Simulation summary

## B2 FeCo (Pm$\bar{3}$m), (1 0 0) surface plane
r2SCAN meta-GGA results
surface energy: 2.97 J/m²